AlN(0001), with NH2 on three in four of the top Al atoms and NH3 on the rest, etch step *Al + *NH2 + HF(g) → *Al-F + NH3(g) (HF turning NH2 into NH3), 1.00 nm² cell by r2SCAN+rVV10 (remark: the polar slab has an unscreened field; the saddle covers only a later part of the step) => Al-F distance at the transition state (a bond that the reaction forms) 2.76 Å, N-H distance at the transition state (a bond that the reaction forms) 1.02 Å, scissile F–H bond length in the transition structure 1.59 Å, scissile N–Al bond length in the transition structure 1.93 Å, TS imaginary frequency (lower bound) 209 cm-1
NiAl(110) with 9.7 F per nm² on its terrace, etch step *AlF2 + *F → AlF3(g) (the Al is an adatom, and takes F from the terrace), 0.92 nm² cell by r2SCAN+rVV10 (remark: other bonds change too) => Al-F separation at the saddle point (bond formed in the reaction) 2.84 Å, Al-F separation at the saddle point (bond broken in the reaction) 1.71 Å, Ni-F separation at the saddle point (bond broken in the reaction) 2.71 Å, lower bound on the magnitude of the transition-state imaginary frequency 71 cm-1